gas-phase ion-pair formation e⁻ + GeMe3(CF3) → GeMe3⁺ + CF3⁻ + e⁻
functional: r2SCAN-D4//ωB97X-D3(BJ)
remark: not checked against measurements
thermochemical threshold energy at 0 K: 8.15 eV

gas-phase ion-pair formation e⁻ + ZrF4(py) → ZrF4⁻ + pyridine⁺ + e⁻, py: pyridine
functional: ωB97M-V//ωB97X-D3(BJ)
remark: not checked against measurements
thermochemical threshold energy at 0 K: 9.63 eV

F⁻ production by DEA to gas-phase SnFBr3 with SnBr3 as the neutral fragment
functional: ωB97M-V//ωB97X-D3(BJ)
remark: not checked against measurements
thermochemical threshold energy at 0 K: 1.20 eV

gas-phase dissociative electron attachment e⁻ + SnCl3(acac) → SnCl2(acac) + Cl⁻, acac: acetylacetonato
functional: PBE0-D3(BJ)//ωB97X-D3(BJ)
remark: not checked against measurements
thermochemical threshold energy at 0 K: -0.10 eV

gas-phase dissociative electron attachment e⁻ + MoCl(OMe) → MoCl + OCH3⁻
functional: B2GP-PLYP-D3(BJ)//ωB97X-D3(BJ)
remark: not checked against measurements
thermochemical threshold energy at 0 K: 2.17 eV

gas-phase dissociative ionization e⁻ + AuMe2 → AuMe⁺ + CH3 + 2 e⁻
functional: r2SCAN-D4//ωB97X-D3(BJ)
remark: not checked against measurements
thermochemical threshold energy at 0 K: 10.61 eV

gas-phase electron–IrH(CO)4 collision process yielding the Ir(CO)4⁺ fragment ion, a neutral H atom and 2 free electrons
functional: ωB97M-V//ωB97X-D3(BJ)
remark: not checked against measurements
thermochemical threshold energy at 0 K: 9.89 eV

the gas-phase dissociative electron attachment e⁻ + CF3CF=CH2 → CH2CFCF2⁻ + F, parent molecule: 2,3,3,3-tetrafluoropropene
functional: ωB97M-V//ωB97X-D3(BJ)
remark: not checked against measurements
thermochemical threshold energy at 0 K: 3.82 eV

gas-phase dissociative ionization e⁻ + BMe(OMe)2 → BMe(OMe)⁺ + OCH3 + 2 e⁻
functional: B2GP-PLYP-D3(BJ)//ωB97X-D3(BJ)
remark: not checked against measurements
thermochemical threshold energy at 0 K: 11.34 eV

gas-phase dissociative ionization e⁻ + SiMe(NH2)2 → SiMe(NH2) + NH2⁺ + 2 e⁻
functional: ωB97M-V//ωB97X-D3(BJ)
remark: not checked against measurements
thermochemical threshold energy at 0 K: 13.79 eV

gas-phase dissociative electron attachment e⁻ + GaHMeCl → GaMeCl⁻ + H
functional: r2SCAN-D4//ωB97X-D3(BJ)
remark: not checked against measurements
thermochemical threshold energy at 0 K: 1.45 eV

the gas-phase ion-pair formation e⁻ + TiMeCl3 → TiMeCl2⁺ + Cl⁻ + e⁻
functional: r2SCAN-D4//ωB97X-D3(BJ)
remark: not checked against measurements
thermochemical threshold energy at 0 K: 8.90 eV